Computed values

aqueous [Y(H3SiO4)(H2O)7]²⁺ (dodecahedral, singlet, ligand bound by 1 O, protonated at O ×3; ligand, in any protonation state: silicate) was studied in ωB97M-V/SMD//B3LYP-D4 with no outer waters, where its intrinsic atomic orbital charge on Y equals 1.44 e, its intrinsic atomic orbital charge on the H3SiO4 ligand equals -0.53 e, its mean intrinsic atomic orbital charge per water ligand equals 0.16 e and its intrinsic atomic orbital charge on the most positive H equals 0.434 e.